formula  space group  system  functional  remark  result
β-Si3N4(0001) with 6.0 NH2 and 6.0 NH per nm²  -  reaction N-Zr(NMe2)3* + N2H4 → N-Zr(NMe2)2(NHNH2)* + HNMe2 (co-reactant's ligand exchange; following N-H* + Zr(NMe2)4 → N-Zr(NMe2)3* + HNMe2; the grafted Zr is bonded to one NH and one NH2 of the surface), 1.50 nm² cell  HSE06-D3(BJ)//r2SCAN+rVV10  not checked against measurements; includes a rearrangement of the surface  pre-reaction adsorption energy (negative = energetically favorable) -0.86 eV
alpha-Al2O3  R-3c  C on Al's site next to Ga on Al's site, charge 0, spin 1/2, about C1 symmetry, nucleus: Ga with 6 O at 1.79 to 2.23 Å, part of the defect, 3.18 Å from the atom with the most spin  HSE06  this charge is never the stable one; the isotropic part lacks core polarization  ⁶⁹Ga A-tensor eigenvalue of least magnitude 58.9 MHz; middle principal value of A(⁶⁹Ga) by magnitude 59.4 MHz; ⁶⁹Ga principal hyperfine coupling constant (largest in magnitude) 68.6 MHz
monoclinic HfO2  P21/c  Ca on Hf's site next to N on O's site, charge -2, spin 1/2, on the O site with 4 Hf at a mean 2.20 Å, about C1 symmetry, nucleus: Hf with 6 O at 2.08 to 2.24 Å and 1 N at 2.19 Å, 2.19 Å from the atom with the most spin  PBEsol on HSE06 geometries  the isotropic part lacks core polarization  isotropic hyperfine coupling constant of ¹⁷⁷Hf -17.8 MHz; ¹⁷⁷Hf anisotropic hyperfine parameter b (A∥ = a + 2b) -0.73 MHz
amorphous ternary oxide containing indium and zinc in a mole ratio of 5 to 1  -  O atom (bonded to 2 In and 2 Zn at 1.91 to 2.22 Å), quenched sample no. 6, free of defects  LAK on r2SCAN geometries  such values missed their lab check; a learned potential made the glass  nuclear quadrupole coupling constant C_Q of ¹⁷O -2.18 MHz
amorphous ternary oxide containing indium and gallium in a mole ratio of 3 to 1  -  In atom (bonded to 4 O at 2.03 to 2.08 Å), quenched sample no. 7, free of defects  r2SCAN with semicore states  such values missed their lab check, which had only other elements; a learned potential made the glass  ¹¹⁵In quadrupole coupling C_Q (eQV_zz/h) -260 MHz
amorphous ternary oxide containing gallium and zinc in a mole ratio of 2 to 1  -  Ga atom (with a share of the trapped electrons; neighbours O at 1.84, 1.95 and 2.07 Å; nearest metal Ga at 2.64 Å; 1.54 Å from the defect) at an O vacancy (charge 0; the missing O was bonded to 3 Ga; nearest metals Ga at 1.4 Å, Ga at 1.5 Å, Ga at 2.8 Å, Ga at 3.4 Å and Ga at 3.6 Å)  HSE06 ΔSCF on r2SCAN geometries  not checked against measurements; a learned potential made the glass; includes a lasting rearrangement of the glass  core-electron binding energy shift ΔCEBE of Ga 2p from the Ga mean in the defect-free film -0.47 eV
O3≡Si• dangling bond near the SiO2/Si(001) interface  -  3.1 Å into the amorphous SiO2 from interface 1, total charge 0, reaction: Si• + HF → Si-F + H  r2SCAN  one path at one site in one model; not checked against measurements  E_IS − E(DB⁰) − E(HF, gas) -0.44 eV; transition-state energy relative to the isolated neutral dangling bond and gas-phase HF 0.42 eV; ΔE of reaction, isolated reactants to isolated products -1.13 eV
a-In–Ga–Zn–O with cation ratio In:Ga:Zn = 1:1:4  -  O atom (bonded to 4 Zn; 3.47 Å from the defect) at an O vacancy (charge 0; the missing O was bonded to 3 Zn; nearest metals Zn at 1.6 Å, Zn at 1.7 Å, Zn at 2.1 Å, Zn at 3.0 Å and Zn at 3.0 Å)  r2SCAN  not checked against measurements; a learned potential made the glass; with the core hole its sign may differ  O 1s binding energy shift without final-state effects, relative to the O average in the defect-free film 0.18 eV; initial-state oxygen 1s core-electron binding energy minus that of the same atom without the defect 0.09 eV